Simulation summary

HSE06 predicts that Bi3As5Se12 (space group Pm, no. 6) (remark: doubtful: the cell and its end members may not have kept one structure) has an E_mix (ref. Bi2Se3 and As2Se3, both Pnma) of 25.73 meV atom⁻¹.
PET-OMAD-S (machine-learned potential) gives BiAs7Se12 (space group Pm, no. 6) (remark: doubtful: the cell and its end members may not have kept one structure) an E_mix (ref. Bi2Se3 and As2Se3, both Pnma) of 9.109 meV atom⁻¹.